Task: estimate the DD-PBE0 on HSE06 geometries result for the point defect Lu_Hf in m-HfO2 (charge 0, spin 1/2, about C1 symmetry, nucleus: Hf with 7 O at 2.04 to 2.22 Å, 2.21 Å from the atom with the most spin) (remark: a lower, rearranged state exists; the isotropic part lacks core polarization).
Answer: isotropic ¹⁷⁷Hf hyperfine coupling a -14.3 MHz and axial ¹⁷⁷Hf hyperfine coupling b (A∥ = a + 2b) -0.66 MHz

Q: What does B3LYP-D4/C-PCM give for the second intermediate in the aqueous cleavage of the Si-P bond of Si(OH)3-PH2 (a cluster model of phosphorus-doped silicon) by F⁻ (3 further explicit waters, etchant at 1 mol/L, associative path; at this point: with the bond broken and a new group on the center)?
A: The Si-P distance (bond to the leaving group) is 3.948 Å, the Si-F distance (new bond) is 1.617 Å and the angle between the new bond and the bond to the leaving group is 152 degrees.